Calculations on In3P2As (#44) with HSE12s yield a calculated band gap of 1.06 eV. When PbO2 (β, P42/mnm) at ambient pressure is measured, the optical gap is 1.7 eV. With BLYP+SOC, we obtain for PbO2 (#58) (at 4.5 GPa) a calculated band gap of 0.21 eV. Calculations on V3Ti2S4Se6 (#156) (on the lattice of Ti2Sn3S4Se6) with HSE03 yield a calculated band gap of 0.00 eV. Calculations on AuPtCa2P2 (#38) with r2SCAN-L yield a calculated band gap of 0.00 eV. Calculations on Mg3RbCsSiAs4 (#3) (+3% shear strain between [010] and [100]) with DD-RSH-CAM yield a calculated band gap of 2.06 eV. Calculations on Mg2Y2HgAu3 (I4mm) with r²SCAN yield a calculated band gap of 0.00 eV. With DD-RSH-CAM, we obtain for Pd2Rb3KH4 (#38) (-2.4% uniaxial strain along [010]) a calculated band gap of 2.27 eV. Calculations on Al3Co2Ti (#123) with HSE yield a calculated band gap of 0.00 eV. With HSE, we obtain for InSnF5 (Immm) a calculated band gap of 3.09 eV. With DD-r2SCANH, we obtain for HgCPN (#11) a calculated band gap of 3.66 eV. With HSE, we obtain for D019 Ir3Mo (+0.75% biaxial strain in the (0001) plane) a calculated band gap of 0.00 eV. With GW (G0W0@r2SCAN), we obtain for GaInSSe (#12) a calculated band gap of 2.11 eV. Calculations on AlCdPt2 (#123) with r2SCAN+D3(BJ)-ATM+SOC yield a calculated band gap of 0.00 eV. In experiments on unstrained Au (phase not stated), the band gap is 0 eV (a metal, no gap). With OFR2, we obtain for hcp Au (#194) (+1% uniaxial strain along [11-20]) a calculated band gap of 0.00 eV. Calculations on CuMgRbSe2 (#67) with rev-vdW-DF2 yield a calculated band gap of 2.08 eV. Calculations on Al3CdRu2 (#65) with HSE yield a calculated band gap of 0.00 eV.